DFT results

[r2SCAN+rVV10] (0001)-oriented α-quartz (SiO2) with 9.7 × 10¹⁴ geminal surface hydroxyls per cm², etch step (*O)2SiF2 + HCl(g) + NH3(g) → (*O)SiClF2 + *OH + NH3(g) (HCl breaking the Si-O back bond, with NH3 as the proton's relay), 1.44 nm² cell (remark: a proton is already shared or passed in the adsorbed state; the saddle covers only a later part of the step): zero-point energy term ΔZPE in the reaction barrier from the adsorbed state = -0.06 eV